First-principles data

With HSE06 ΔSCF on r²SCAN geometries, we obtain for an O atom (neighbours Ga at 1.90 Å (which has 4 O), In at 2.13 Å (5 O), In at 2.14 Å (5 O); 2.67 Å from the defect) at an O vacancy (charge 0; the missing O was bonded to 1 In, 1 Ga and 1 Zn; nearest metals In at 1.8 Å, Zn at 1.9 Å, Ga at 2.3 Å, In at 2.9 Å and In at 3.5 Å) in a-InGaZnO4 (remark: not checked against measurements; a learned potential made the glass) a ΔEB(O 1s) with respect to the pristine-film O average of 0.34 eV.